Calculated properties

amorphous InGaZnO4, O atom (bonded to 1 Ga and 2 Zn; to 1 In, 1 Ga and 2 Zn without the defect; 3.16 Å from the defect) at interstitial H (charge +1; as a hydroxyl; nearest metals Zn at 2.3 Å, Ga at 2.5 Å, Zn at 2.6 Å, Ga at 2.7 Å and Zn at 3.4 Å) | LAK on r2SCAN geometries (remark: such values missed their lab check; a learned potential made the glass; the sign means little, as η is near 1) | ¹⁷O NMR quadrupolar coupling parameter C_Q: -3.33 MHz
amorphous indium gallium zinc oxide with an atomic ratio of In:Ga:Zn = 3:2:1, O atom (bonded to 2 In and 1 Ga; 2.78 Å from the defect) at an O vacancy holding two H (charge +2; as one H on metal and a hydroxyl; the missing O was bonded to 2 In, 1 Ga and 1 Zn; nearest metals Ga at 1.9 Å, Zn at 2.4 Å, In at 2.7 Å, In at 3.0 Å and In at 3.7 Å) | LAK on r2SCAN geometries (remark: such values missed their lab check; a learned potential made the glass) | ¹⁷O NMR quadrupolar coupling parameter C_Q: 4.74 MHz
amorphous In-Ga oxide (In:Ga = 3:1), O atom (bonded to 4 In; 3.71 Å from the defect) at an O vacancy (charge +2; the missing O was bonded to 2 In and 1 Ga; nearest metals In at 2.1 Å, Ga at 2.4 Å, In at 2.8 Å, In at 3.1 Å and In at 3.5 Å) | HSE06 on r2SCAN geometries (remark: such values missed their lab check; a learned potential made the glass; includes a lasting rearrangement of the glass) | ¹⁷O NMR quadrupolar coupling parameter C_Q: 2.54 MHz
amorphous indium gallium zinc oxide with an atomic ratio of In:Ga:Zn = 1:2:1, O atom (bonded to 3 In and 1 Ga; 3.24 Å from the defect) at an O vacancy holding two H (charge 0; as two H on metals; the missing O was bonded to 1 Ga and 3 Zn; nearest metals Zn at 1.7 Å, Zn at 1.9 Å, Zn at 1.9 Å, Ga at 2.4 Å and In at 3.5 Å) | HSE06 on r2SCAN geometries (remark: such values missed their lab check; a learned potential made the glass; includes a lasting rearrangement of the glass) | ¹⁷O NMR quadrupolar coupling parameter C_Q: -3.25 MHz
amorphous InZnO_x (In/Zn = 1/1), O atom (bonded to 2 In and 2 Zn; to 2 In and 1 Zn without the defect; 2.70 Å from the defect) at interstitial H (charge -1; as H on metal; nearest metals Zn at 1.8 Å, In at 1.9 Å, Zn at 2.0 Å, Zn at 3.0 Å and In at 3.1 Å) | HSE06 on r2SCAN geometries (remark: such values missed their lab check; a learned potential made the glass; it may ionize in a larger cell; usually not the lowest form at this charge) | ¹⁷O NMR quadrupolar coupling parameter C_Q: -4.28 MHz
amorphous In-Ga-Zn oxide (In:Ga:Zn = 4:1:1), O atom (bonded to 2 In and 1 Zn; to 3 In and 1 Zn without the defect; 1.48 Å from the defect) at interstitial H (charge -1; as a hydroxyl; nearest metals In at 2.4 Å, Zn at 2.6 Å, In at 2.8 Å, In at 2.8 Å and In at 3.1 Å) | r2SCAN (remark: such values missed their lab check; a learned potential made the glass; metals trap two of the electrons, and in HSE06 such forms are almost never as stable as charge +1; includes a lasting rearrangement of the glass) | ¹⁷O NMR quadrupolar coupling parameter C_Q: 2.63 MHz | η (EFG): 0.78
amorphous In-Zn oxide (In:Zn = 1:3), O atom (bonded to 1 In and 3 Zn; 3.14 Å from the defect) at interstitial H (charge +1; as a hydroxyl; nearest metals Zn at 2.1 Å, Zn at 2.4 Å, In at 2.6 Å, In at 2.7 Å and Zn at 2.7 Å) | LAK on r2SCAN geometries (remark: such values missed their lab check; a learned potential made the glass; includes a lasting rearrangement of the glass) | ¹⁷O NMR quadrupolar coupling parameter C_Q: -0.89 MHz
amorphous In2O3, O atom (bonded to 4 In at 2.02 to 2.36 Å), pristine structure from quench run 4 | HSE06 on r2SCAN geometries (remark: such values missed their lab check; a learned potential made the glass) | ¹⁷O NMR quadrupolar coupling parameter C_Q: 1.98 MHz
amorphous indium gallium zinc oxide with an atomic ratio of In:Ga:Zn = 1:1:2, O atom (bonded to 1 In, 1 Ga and 1 Zn at 1.85 to 2.13 Å), pristine structure from quench run 3 | r2SCAN with semicore states (remark: such values missed their lab check; a learned potential made the glass) | ¹⁷O NMR quadrupolar coupling parameter C_Q: 4.40 MHz
amorphous InGaO_x (In/Ga = 1/1), O atom (bonded to 3 In and 1 Ga; 3.89 Å from the defect) at interstitial H (charge +1; as a hydroxyl; nearest metals In at 2.6 Å, In at 2.7 Å, In at 2.7 Å, In at 3.0 Å and Ga at 3.0 Å) | LAK on r2SCAN geometries (remark: such values missed their lab check; a learned potential made the glass; includes a lasting rearrangement of the glass) | ¹⁷O NMR quadrupolar coupling parameter C_Q: 2.31 MHz
amorphous Ga2O3, O atom (bonded to 3 Ga; 3.10 Å from the defect) at interstitial H (charge -1; as a hydroxyl; nearest metals Ga at 2.4 Å, Ga at 2.4 Å, Ga at 2.8 Å, Ga at 3.2 Å and Ga at 3.4 Å) | HSE06 on r2SCAN geometries (remark: such values missed their lab check; a learned potential made the glass; metals trap two of the electrons, and in HSE06 such forms are almost never as stable as charge +1; includes a lasting rearrangement of the glass) | ¹⁷O NMR quadrupolar coupling parameter C_Q: 4.38 MHz
amorphous GaZnO_x (Ga/Zn = 5/1), O atom (bonded to 2 Ga and 1 Zn at 1.82 to 2.12 Å), pristine structure from quench run 1 | LAK on r2SCAN geometries (remark: such values missed their lab check; a learned potential made the glass) | ¹⁷O NMR quadrupolar coupling parameter C_Q: 4.94 MHz